Calculated properties

GGA-PBEsol run on CuInSe2 (space group P-4m2), +2% biaxial strain in the (001) plane, other dimensions held finished: lowest zone-center optical phonon frequency (negative if imaginary) = 55.03 1/cm
PET-OMat-S (machine-learned potential) run on PtPdGa2 (space group P4/mmm) finished: lowest zone-center optical phonon frequency (negative if imaginary) = 39.90 1/cm